a rhombohedral PtBi<sub>2</sub>Se(11-20) slab (space group R-3m, no. 166) (t<sub>film</sub> = 5.9 Å) was studied in HISS, where its calculated band gap equals 0.00 eV.